Ti at the Σ5 (210)[001] symmetric tilt grain boundary in fcc Al, substituting on the most compressed Al site, one solute atom per 0.89 nm² by r2SCAN (remark: this method missed its lab check; may depend on the cell's size) -> ΔE$_{seg}$ (bulk Al substitutional reference, negative = exothermic segregation) -0.07 eV